Simulation summary

We ran r²SCAN on InRhBa₃ (C2/m) and found that its average Bader volume of Ba is 34.4 Å^3, its average Bader volume of Rh is 37.6 Å^3 and its average Bader volume of In is 56.1 Å^3. When Cr₅UP₃ (P2₁/m) is calculated with r²SCAN, the average Bader volume of U is 19.5 Å^3, the average Bader volume of Cr is 11.1 Å^3 and the average Bader volume of P is 17.8 Å^3.